Q: What does r²SCAN give for a defect pair of Si-site vanadium and C-site F in 4H-SiC (4H polytype, charge +2, C1 symmetry, atom: the defect's F, with 2 Si and 1 V as neighbours)?
A: The Einstein wavenumber ν̃_E in the stiffest direction with the remaining atoms held fixed is 385 cm^-1, the Einstein wavenumber along the intermediate principal axis (all other atoms fixed) is 237 cm^-1 and the ν̃_E (softest axis, all other atoms fixed) is 197 cm^-1.